Simulation summary

## NaPb4Ta3O12 (space group Im-3m, #229)
r2SCAN+rVV10 results
calculated lowest direct band-gap energy E_dir: 2.704 eV

## RbPbCl3 (rubidium lead trichloride) (space group R-3, #148)
PBEsol results
calculated lowest direct band-gap energy E_dir: 3.706 eV

## LiGaCl4 (lithium tetrachlorogallate) (space group I-4, #82)
GW (G0W0 from r2SCAN) results
calculated lowest direct band-gap energy E_dir: 8.033 eV

## C10H6S2 (space group P-1), at 1 GPa
SCC-DFTB+LJ (tight binding) results
calculated lowest direct band-gap energy E_dir: 2.679 eV